[rev-vdW-DF2] the reaction HCOOH* → COOH* + H* on Mo(321) precovered with 1.2 PhEt per nm², 1.67 nm² cell, PhEt: ethylbenzene (remark: this method missed its lab check on clean surfaces' barriers; the clean surface's cell may differ in width): energy of the transition state less that on the clean surface, both relative to the gas = -0.01 eV
[RPBE//rev-vdW-DF2] surface step Ru(p-cymene)(1,3-chd)* → Ru(cyclo[C(C(CH₃)₂)CHCHC(CH₃)CHCH])(1,3-chd)* + H* on CO-precovered Ru(0001) (5.7 CO nm⁻²), 1.59 nm² cell, chd: 1,3-cyclohexadiene, cymene: p-cymene: energy of the transition state less that on the clean surface, both relative to the gas = 1.31 eV
[r2SCAN+rVV10//rev-vdW-DF2] CH₃OH* → CH₃* + OH* on the Rh(111) surface with 1.9 (EtCp) nm⁻² preadsorbed, simulation cell of 1.57 nm² in the surface plane (remark: the same calculation in rev-vdW-DF2 missed its lab check on clean surfaces' barriers; the slab's lower magnetic state isn't used; it binds differently on the clean surface; the clean surface's cell may differ in width): energy of the transition state less that on the clean surface, both relative to the gas = 0.35 eV
[RPBE//rev-vdW-DF2] Ir(CH₂CHCH₂)₃* → Ir(CH₂CHCH₂)₂(CH₂CCH₂)* + H* on Ir(111) precovered with 5.0 O/nm², simulation cell of 1.61 nm² in the surface plane: energy of the transition state less that on the clean surface, both relative to the gas = 0.22 eV